{"formula": "NbTa2Sr4LiO12", "sg": "#139", "xc": "vdW-DF-C09", "remark": "doubtful: it includes the strain energy of another functional's geometry", "energy of mixing from LiSr4Ta3O12 and LiSr4Nb3O12 in the Im-3m structure [meV/atom]": -0.154}